compound & space group & case & functional & remark & result \\
\hline
YLuNbAsO$_{8}$ & No. 119 & - & PBEsol & - & bulk elastic modulus 138 GPa \\
CaSb2ZrO6 & R3 & - & r²SCAN & doubtful & cell volume per atom 17 A^3/atom \\
Ti$_{4}$Co$_{7}$Ni & No. 10 & at 10 GPa & HSE06 & - & cell volume per atom 11 A^3/atom \\
HfVN$_{2}$ & No. 59 & - & PET-OMat-S (machine-learned potential) & not the ground state & E$_{f}$ -1.4 eV atom⁻¹ \\
RbLi2AsBr6 & No. 148 & using the RbLi2SbBr6 cell parameters & PBEsol & - & ε$_{s}$ 12 \\
SrLaAuGa & No. 216 & - & PET-OMat-S (machine-learned potential) & - & E$_{f}$ -0.6 eV atom⁻¹ \\
Hg$_{2}$CuSbS$_{4}$ & No. 121 & - & r²SCAN & - & volumetric mass density 6.011 g/cm³; average nearest-neighbor distance 2.409 Å; unit cell dimension a 5.878 Å; lattice parameter c 11.43 Å; average nearest-neighbor distance at the 4-coordinate Hg site 2.580 Å \\
ordered PbSi$_{0.5}$Ge$_{1.5}$ & No. 8 & at 4 GPa & HSE06 & - & density of electronic states g(E) within roughly 0.2 eV on either side of the Fermi level 0.019 states/eV per atom \\
Cs2Li2OIBr & I4mm & - & evGW0@PBEsol & - & calculated E$_{gap}$ 3.3 eV \\
BeZnO2 & I-42d & +1.5% biaxial strain in the (100) plane & PBEsol & - & calculated smallest direct gap 2.705 eV \\
L12 Fe$_{3}$Pt & No. 221 & +1.2% biaxial strain in the (110) plane & MACE-MPA-0 (machine-learned potential) & - & elastic strain energy 3.191 meV per atom; average in-plane stress (tensile positive) 3.249 GPa \\
Pt$_{8}$NiPd & No. 83 & +1.6% biaxial strain in the (001) plane, other dimensions held & r²SCAN & - & average nearest-neighbor distance 2.742 Å; d$_{min}$(Pt–first shell) 2.727 Å; longest Pt–X distance (X = first-shell neighbor) 2.869 Å \\
CoAuIn$_{3}$ & No. 156 & at 6 GPa & LDA (VWN) & - & density of electronic states g(E) within roughly 0.2 eV on either side of the Fermi level 0.331 states/eV per atom \\
CaZr$_{2}$Ni$_{2}$ & No. 139 & - & r²SCAN+rVV10 & - & density of electronic states g(E) within roughly 0.2 eV on either side of the Fermi level 0.440 states/eV per atom \\
LaY$_{2}$Sn & No. 99 & - & r²SCAN & - & VRH Poisson's ratio 0.273; longitudinal sound speed in the polycrystalline material 3.795 km/s; polycrystalline shear wave velocity 2.122 km/s; elastic Debye temperature θ$_{D}$ 224.1 K \\
Ta2W5 & R-3m & - & r²SCAN+SOC & - & density of electronic states g(E) within roughly 0.2 eV on either side of the Fermi level 0.345 states/eV per atom \\
BeMgZn$_{2}$S$_{4}$ & No. 111 & -0.5% biaxial strain in the (100) plane & DD-r²SCANH & - & calculated E$_{gap}$ 4.9 eV \\
RuPt & P4/mmm & +1.8% shear strain between [100] and [001] & PBEsol & - & wavenumber of the lowest-lying optical phonon at the Brillouin zone centre (negative if imaginary) 160.4 1/cm \\
Ga$_{6}$Si$_{5}$ & No. 167 & - & PET-MAD-S 1.6 (machine-learned potential) & without LO-TO splitting & highest-frequency Γ mode without LO–TO splitting 429 1/cm \\
VAg4 & Fmmm & - & BEEF-vdW & - & cell volume per atom 17 A^3/atom \\
Ti$_{3}$In & No. 139 & - & r²SCAN+D3(BJ)-ATM & - & cell volume per atom 18 A^3/atom \\
K$_{3}$Ta$_{2}$SbO$_{9}$ & No. 164 & - & BLYP & - & electron effective mass m* 0.83 m_e \\
GaAl$_{5}$P$_{5}$As & No. 8 & +2% biaxial strain in the (001) plane & PET-OMAD-S (machine-learned potential) & - & elastic strain energy 8.294 meV per atom; average in-plane stress (tensile positive) 3.139 GPa \\
MnIr$_{3}$ & No. 123 & +2.25% biaxial strain in the (110) plane, other dimensions held & r²SCAN & not the ground state & net magnetic moment μ 0.0 Bohr magnetons per atom \\
Hf4ZnCu & P4/mmm & - & r²SCAN & - & phonon resistivity ρ$_{ph}$ perpendicular to c at T = 300 K 36.00 μΩ cm; 300 K lattice-scattering resistivity along c 69.78 μΩ cm; electron-phonon interaction constant lambda 0.408; electronic MFP λ$_{e}$ (T = 300 K) 4.460 nm \\
SrAgI$_{2}$Br & No. 5 & - & PBEsol & - & E$_{f}$ -1.3 eV atom⁻¹ \\
Mg$_{6}$Ga$_{3}$Si$_{2}$Ge & No. 5 & - & HISS & - & calculated E$_{gap}$ 0.0 eV \\
Hf$_{2}$N$_{2}$Te & No. 194 & - & rev-vdW-DF2 & - & calculated E$_{gap}$ 0.0 eV \\
NiGaO$_{3}$ & No. 194 & - & r²SCAN & - & density of electronic states g(E) within roughly 0.2 eV on either side of the Fermi level 0.248 states/eV per atom; spin polarisation in the vicinity of the Fermi level 100 %; maximum atom-resolved spin moment 1.033 Bohr magnetons \\
CsCaInBr2Cl4 & C2 & - & PBEsol & - & Voigt–Reuss–Hill shear modulus 4.46 GPa; E$_{VRH}$ 12.04 GPa; VRH Poisson's ratio 0.350; longitudinal sound speed in the polycrystalline material 2.524 km/s; polycrystalline shear wave velocity 1.212 km/s \\
Mn$_{2}$WSi & No. 40 & - & MACE-MPA-0 (machine-learned potential) & - & bulk elastic modulus 204 GPa \\
ZrReSn$_{2}$S$_{8}$ & No. 12 & - & HSE06 & - & E$_{f}$ -0.6 eV atom⁻¹ \\